{"compound": "TiV6Al", "space_group": "Amm2", "method": "r²SCAN", "plasma frequency ω_p [eV]": 1.77, "rms electron group velocity at E_F [×10⁵ m/s]": 1.55, "ρλ [×10⁻¹⁶ Ω m²]": 27.1, "minimum plasma energy ħω_p [eV]": 1.38, "ω_p,max [eV]": 1.94, "ρλ product along the best axis [×10⁻¹⁶ Ω m²]": 21.2}
{"compound": "yttrium rhodium platinum silicide Y2Rh3PtSi4", "space_group": "P-4m2", "method": "r²SCAN", "plasma frequency ω_p [eV]": 4.16, "rms electron group velocity at E_F [×10⁵ m/s]": 5.52, "ρλ [×10⁻¹⁶ Ω m²]": 16.3, "minimum plasma energy ħω_p [eV]": 2.65, "ω_p,max [eV]": 4.73, "ρλ product along the best axis [×10⁻¹⁶ Ω m²]": 12.4}